First-principles data

Within r²SCAN with independent particles and HSE06's gap, rhombohedral Rb3BN2 (#167) (gap: HSE06, wavelength: 589, thickness: 500) is found to have an electronic permittivity by independent particles of 3.39.
trigonal SrGaSnH (#156) was studied in r²SCAN with independent particles and G0W0's gap, where its electronic permittivity by independent particles equals 12.68.